Calculated properties

* CaIn2SnBi2 (Pmc21), 119Sn Mössbauer spectrum: r2SCAN+rVV10 isomer shift against CaSnO3 or SnO2 (Sn) 2.43 mm/s, quadrupole splitting (Sn) 0.89 mm/s, field gradient Vzz (Sn) -10.6 ×10²¹ V/m², field gradient's asymmetry (Sn) 0.23